Computed values

r2SCAN+rVV10 run on Al2(CO3)3 [P6_3/m] finished: ΔEf = -2.09 eV atom⁻¹
DFT-r2SCAN run on CsNdS2 [P63/mmc] finished: ΔEf = -2.11 eV atom⁻¹
r2SCAN+D4 run on Lu2YC [R-3m] finished: ΔEf = -0.36 eV atom⁻¹
DFT-r2SCAN run on Sc4GeS2 [Cmcm] finished: ΔEf = -1.54 eV atom⁻¹
DFT-r2SCAN run on TmCo2Si2 [I4/mmm] finished: ΔEf = -0.78 eV atom⁻¹
DFT-r2SCAN run on Rh2Au2Zn3 [I4/mmm] finished: ΔEf = -0.35 eV atom⁻¹
DFT-r2SCAN run on Ba4La2Cu5TiO14 [P4/mmm] finished: ΔEf = -2.34 eV atom⁻¹
r2SCAN+rVV10 run on BaB38N38 [P-1] finished: ΔEf = -1.35 eV atom⁻¹
DFT-PBEsol run on Ni2ZnGaGe2 [R3m] finished: ΔEf = -0.26 eV atom⁻¹
DFT-r2SCAN run on Pd2Be [I4/mmm] finished: ΔEf = -0.50 eV atom⁻¹
DFT-r2SCAN run on LaScW3O12 [P-1], spin-restricted finished: ΔEf = -2.79 eV atom⁻¹
DFT-r2SCAN run on B9C3N8 [C2/m] finished: ΔEf = -1.06 eV atom⁻¹